Crystal & System & Functional & Remark & Result \\
\hline
Ge_2Si≡Ge• defect near the interface of SiO$_{2}$ on unstrained Si$_{0.25}$Ge$_{0.75}$(001) & 0.5 Å into the Si0.25Ge0.75 from interface 2, total charge 0, reaction: Ge• + HF → Ge-F + H & r2SCAN+rVV10 & one path at one site in one model; not checked against measurements & E$_{IS}$ − E(DB⁰) − E(HF, gas) -0.40 eV; final-state energy relative to the isolated neutral dangling bond and gas-phase HF 1.01 eV; asymptotic reaction energy (separated reactants to separated products) 1.15 eV \\
threefold-coordinated Si atom bonded to two Si and one O, close to the HfO$_{2}$/Si(001) interface & 0.6 Å into the Si from interface 2, the lower (001) face of Si against HfO2, total charge 0, reaction: among the atoms of Si• + HF, a step that breaks Hf-F and O-Hf and forms Si-F & HISS & one path at one site in one model; the reactants have a lower arrangement; not checked against measurements & E$_{IS}$ − E(DB⁰) − E(HF, gas) -0.51 eV \\